Computed values

According to PBE0@PBE, trigonal GeBiSb$_3$Te$_7$ in P3m1 (remark: doubtful: the step to a band edge, which was taken from another method's bands, may not hold here) has a calculated minimum direct energy gap of 1.155 eV. Measurements on GaN (F-43m) find a band gap of 3.3 eV (cubic). According to GW (G0W0@PBEsol), zincblende GaN has a calculated minimum direct energy gap of 2.621 eV. At the hybrid DFT (HSE06) level, trigonal Ga$_3$PAs$_2$ in P3m1 shows a calculated minimum direct energy gap of 1.728 eV. According to PBE+D3(BJ), trigonal ZrSnSe$_4$ in P$\bar{3}$m1 ((0001)-plane biaxial strain: +1.2%) has a calculated minimum direct energy gap of 0.874 eV.